- ZnMn<sub>2</sub>O<sub>6</sub> [P-31m]: HSE06 calculated band gap in one spin channel 4.34 eV
- Na3Pu2ZrS6 [C2/m]: HSE06 calculated band gap in one spin channel 3.37 eV